Relaxed structures from a DFT study of N2 adsorbed on Rh(111) precovered with 9.9 CO per nm²

They can include metastable forms and reference structures, such as a clean host or a free molecule. Learned potentials proposed many of the starting structures, and made any amorphous part.

A slab (C10N2O10Rh64), relaxed in rev-vdW-DF2 with the first 32 atoms held:
86
Lattice="10.7803 0 0 -5.3901 9.336 0 0 0 22.5" pbc="T T F"
Rh 0 1.556 6
Rh 2.695 1.556 6
Rh 5.39 1.556 6
Rh 8.085 1.556 6
Rh -1.347 3.89 6
Rh 1.347 3.89 6
Rh 4.043 3.89 6
Rh 6.738 3.89 6
Rh -2.695 6.224 6
Rh 0 6.224 6
Rh 2.695 6.224 6
Rh 5.39 6.224 6
Rh -4.043 8.558 6
Rh -1.348 8.558 6
Rh 1.348 8.558 6
Rh 4.043 8.558 6
Rh 1.347 0.778 8.2
Rh 4.043 0.778 8.2
Rh 6.738 0.778 8.2
Rh 9.433 0.778 8.2
Rh 0 3.112 8.2
Rh 2.695 3.112 8.2
Rh 5.39 3.112 8.2
Rh 8.085 3.112 8.2
Rh -1.347 5.446 8.2
Rh 1.347 5.446 8.2
Rh 4.043 5.446 8.2
Rh 6.738 5.446 8.2
Rh -2.695 7.78 8.2
Rh 0 7.78 8.2
Rh 2.695 7.78 8.2
Rh 5.39 7.78 8.2
Rh 1.343 2.347 10.375
Rh 4.035 2.339 10.354
Rh 6.732 2.34 10.375
Rh 9.42 2.339 10.357
Rh 0.005 4.668 10.384
Rh 2.685 4.672 10.384
Rh 5.396 4.666 10.371
Rh 8.074 4.67 10.372
Rh -1.349 7.008 10.379
Rh 1.339 7.009 10.36
Rh 4.036 7.009 10.378
Rh 6.728 7.006 10.355
Rh -2.688 9.33 10.367
Rh -0.004 9.334 10.382
Rh 2.696 9.332 10.38
Rh 5.379 9.332 10.366
Rh 0.008 1.549 12.567
Rh 2.678 1.552 12.572
Rh 5.392 1.553 12.64
Rh 8.076 1.55 12.639
Rh -1.348 3.9 12.63
Rh 1.346 3.858 12.639
Rh 4.042 3.902 12.632
Rh -2.691 6.221 12.636
Rh -0.006 6.223 12.634
Rh 2.693 6.228 12.635
Rh 5.378 6.217 12.636
Rh -4.048 8.571 12.58
Rh 1.346 8.565 12.639
Rh 6.734 3.891 12.656
Rh -1.381 8.577 12.662
Rh 4.069 8.573 12.666
C -1.334 2.346 14.017
C 4.018 2.346 14.02
C 6.732 6.996 14.024
C 6.723 0.775 14.094
C -1.341 5.45 14.087
C 4.002 5.453 14.091
C 1.339 6.996 14.065
C 6.725 3.892 14.513
C -1.443 8.611 14.516
C 4.116 8.611 14.52
N 1.337 3.837 14.617
O -1.241 2.292 15.194
O 3.927 2.293 15.197
O 1.339 6.998 15.245
O -4.049 7.094 15.202
O 6.724 0.779 15.271
O -1.346 5.447 15.264
O 4.011 5.45 15.268
N 1.337 3.833 15.727
O 6.723 3.892 15.659
O -1.462 8.622 15.662
O 4.132 8.622 15.666

A slab (C10N2O10Rh64), relaxed in rev-vdW-DF2 with the first 32 atoms held:
86
Lattice="10.7803 0 0 -5.3901 9.336 0 0 0 22.5" pbc="T T F"
Rh 0 1.556 6
Rh 2.695 1.556 6
Rh 5.39 1.556 6
Rh 8.085 1.556 6
Rh -1.347 3.89 6
Rh 1.347 3.89 6
Rh 4.043 3.89 6
Rh 6.738 3.89 6
Rh -2.695 6.224 6
Rh 0 6.224 6
Rh 2.695 6.224 6
Rh 5.39 6.224 6
Rh -4.043 8.558 6
Rh -1.348 8.558 6
Rh 1.348 8.558 6
Rh 4.043 8.558 6
Rh 1.347 0.778 8.2
Rh 4.043 0.778 8.2
Rh 6.738 0.778 8.2
Rh 9.433 0.778 8.2
Rh 0 3.112 8.2
Rh 2.695 3.112 8.2
Rh 5.39 3.112 8.2
Rh 8.085 3.112 8.2
Rh -1.347 5.446 8.2
Rh 1.347 5.446 8.2
Rh 4.043 5.446 8.2
Rh 6.738 5.446 8.2
Rh -2.695 7.78 8.2
Rh 0 7.78 8.2
Rh 2.695 7.78 8.2
Rh 5.39 7.78 8.2
Rh 5.384 0.002 10.378
Rh 1.343 2.34 10.387
Rh 4.032 2.335 10.367
Rh 6.734 2.335 10.361
Rh 9.423 2.335 10.366
Rh 0.007 4.664 10.38
Rh 2.685 4.667 10.382
Rh 5.397 4.665 10.355
Rh 8.078 4.67 10.356
Rh -1.354 7.009 10.376
Rh 1.337 7.013 10.364
Rh 4.039 7.011 10.377
Rh 6.728 7.013 10.365
Rh -2.692 9.332 10.376
Rh 2.697 9.334 10.377
Rh 5.382 9.333 10.379
Rh 6.73 3.895 12.488
Rh -0.001 1.552 12.63
Rh 2.688 1.551 12.633
Rh -1.367 3.898 12.643
Rh 1.343 3.89 12.634
Rh 4.06 3.897 12.64
Rh -0.011 6.213 12.625
Rh 2.704 6.216 12.628
Rh 5.394 6.202 12.649
Rh 1.347 8.545 12.597
Rh -4.045 8.565 12.637
Rh -1.342 8.559 12.646
Rh 5.402 1.565 12.69
Rh 8.064 1.567 12.679
Rh -2.703 6.206 12.668
Rh 4.031 8.561 12.661
C 1.339 6.99 14.031
C 1.334 0.795 14.089
C -1.361 2.38 14.078
C 4.054 2.388 14.083
C -1.444 5.4 14.112
C 4.075 5.422 14.101
C 6.729 6.926 14.088
C 6.732 1.142 14.174
C -1.331 8.582 14.504
C 4 8.583 14.517
N 1.335 3.908 14.618
O 1.336 7.032 15.211
O 1.335 0.791 15.266
O 6.736 1.021 15.339
O -1.324 2.375 15.256
O 4.009 2.385 15.26
O -1.391 5.417 15.286
O 4.046 5.435 15.276
O 6.719 6.975 15.264
O -1.325 8.593 15.649
N 1.335 3.913 15.729
O 3.99 8.596 15.662

A slab (C10N2O10Rh64), relaxed in rev-vdW-DF2 with the first 32 atoms held:
86
Lattice="10.7803 0 0 -5.3901 9.336 0 0 0 22.5" pbc="T T F"
Rh 0 1.556 6
Rh 2.695 1.556 6
Rh 5.39 1.556 6
Rh 8.085 1.556 6
Rh -1.347 3.89 6
Rh 1.347 3.89 6
Rh 4.043 3.89 6
Rh 6.738 3.89 6
Rh -2.695 6.224 6
Rh 0 6.224 6
Rh 2.695 6.224 6
Rh 5.39 6.224 6
Rh -4.043 8.558 6
Rh -1.348 8.558 6
Rh 1.348 8.558 6
Rh 4.043 8.558 6
Rh 1.347 0.778 8.2
Rh 4.043 0.778 8.2
Rh 6.738 0.778 8.2
Rh 9.433 0.778 8.2
Rh 0 3.112 8.2
Rh 2.695 3.112 8.2
Rh 5.39 3.112 8.2
Rh 8.085 3.112 8.2
Rh -1.347 5.446 8.2
Rh 1.347 5.446 8.2
Rh 4.043 5.446 8.2
Rh 6.738 5.446 8.2
Rh -2.695 7.78 8.2
Rh 0 7.78 8.2
Rh 2.695 7.78 8.2
Rh 5.39 7.78 8.2
Rh 5.385 0 10.356
Rh 10.771 0.002 10.379
Rh 1.341 2.341 10.379
Rh 4.03 2.344 10.365
Rh 6.733 2.342 10.383
Rh 9.423 2.339 10.367
Rh 0.003 4.665 10.374
Rh 2.685 4.669 10.38
Rh 5.395 4.665 10.384
Rh 8.076 4.668 10.383
Rh -1.35 7.006 10.356
Rh 1.342 7.005 10.365
Rh 4.036 7.01 10.38
Rh 6.723 7.008 10.365
Rh -2.691 9.334 10.358
Rh 2.699 9.334 10.374
Rh -1.355 8.562 12.487
Rh 0.005 1.553 12.633
Rh 8.078 1.552 12.618
Rh -1.348 3.898 12.618
Rh 4.04 3.898 12.631
Rh 6.736 3.891 12.625
Rh 2.697 6.223 12.635
Rh 5.382 6.223 12.63
Rh 2.697 1.537 12.652
Rh 5.383 1.539 12.664
Rh 1.342 3.892 12.661
Rh -2.684 6.239 12.664
Rh -0.018 6.237 12.657
Rh -4.026 8.566 12.652
Rh 1.328 8.568 12.657
Rh 4.038 8.562 12.661
C 9.403 2.351 14.039
C 1.42 0.736 14.113
C 6.589 0.719 14.121
C 4.044 2.274 14.082
C 4.046 5.444 14.087
C -1.371 5.605 14.121
C -3.988 7.031 14.083
C 1.285 7.039 14.083
C 1.32 3.899 14.518
C 4.022 8.578 14.518
N 6.734 3.893 14.61
O 9.4 2.353 15.219
O 6.657 0.749 15.293
O 1.379 0.76 15.287
O 4.034 2.321 15.259
O 4.045 5.445 15.264
O -1.362 5.531 15.293
O -4.035 7.016 15.259
O 1.324 7.016 15.259
O 1.313 3.904 15.663
N 6.739 3.891 15.721
O 4.015 8.581 15.663

A slab (C10N2O10Rh64), relaxed in rev-vdW-DF2 with the first 32 atoms held:
86
Lattice="10.7803 0 0 -5.3901 9.336 0 0 0 22.5" pbc="T T F"
Rh 0 1.556 6
Rh 2.695 1.556 6
Rh 5.39 1.556 6
Rh 8.085 1.556 6
Rh -1.347 3.89 6
Rh 1.347 3.89 6
Rh 4.043 3.89 6
Rh 6.738 3.89 6
Rh -2.695 6.224 6
Rh 0 6.224 6
Rh 2.695 6.224 6
Rh 5.39 6.224 6
Rh -4.043 8.558 6
Rh -1.348 8.558 6
Rh 1.348 8.558 6
Rh 4.043 8.558 6
Rh 1.347 0.778 8.2
Rh 4.043 0.778 8.2
Rh 6.738 0.778 8.2
Rh 9.433 0.778 8.2
Rh 0 3.112 8.2
Rh 2.695 3.112 8.2
Rh 5.39 3.112 8.2
Rh 8.085 3.112 8.2
Rh -1.347 5.446 8.2
Rh 1.347 5.446 8.2
Rh 4.043 5.446 8.2
Rh 6.738 5.446 8.2
Rh -2.695 7.78 8.2
Rh 0 7.78 8.2
Rh 2.695 7.78 8.2
Rh 5.39 7.78 8.2
Rh 6.728 7.008 10.349
Rh 2.694 0.003 10.37
Rh 5.381 0 10.385
Rh 10.775 0.004 10.371
Rh 1.343 2.344 10.382
Rh 4.04 2.336 10.357
Rh 6.733 2.342 10.386
Rh 9.416 2.337 10.357
Rh 0.008 4.663 10.382
Rh 2.684 4.667 10.382
Rh 5.387 4.668 10.37
Rh 8.081 4.669 10.37
Rh -1.351 7.005 10.371
Rh 1.336 7.015 10.357
Rh 4.036 7.005 10.371
Rh 2.698 9.334 10.386
Rh -0.001 1.55 12.631
Rh 2.691 1.554 12.633
Rh 5.391 1.555 12.639
Rh 8.076 1.554 12.636
Rh -1.355 3.897 12.632
Rh 1.342 3.893 12.629
Rh 4.042 3.895 12.633
Rh -2.704 6.229 12.572
Rh -0.01 6.227 12.632
Rh 2.699 6.228 12.631
Rh 5.39 6.226 12.577
Rh -4.045 8.557 12.577
Rh 1.344 8.567 12.636
Rh 6.731 3.927 12.675
Rh -1.383 8.545 12.675
Rh 4.069 8.543 12.671
C 1.336 0.827 14.055
C 6.725 0.786 14.094
C -1.342 2.347 14.06
C 4.035 2.339 14.067
C -1.321 5.431 14.052
C 3.996 5.433 14.055
C 1.339 6.991 14.06
C 6.726 4.009 14.526
C -1.457 8.508 14.526
C 4.12 8.513 14.524
N 1.338 3.896 14.615
O 1.335 0.726 15.229
O -1.345 2.344 15.24
O 4.033 2.341 15.246
O -1.416 5.486 15.226
O 4.082 5.484 15.229
O 1.341 6.996 15.239
O 6.727 0.785 15.27
N 1.34 3.894 15.726
O 6.725 4.032 15.672
O -1.478 8.496 15.672
O 4.135 8.504 15.67
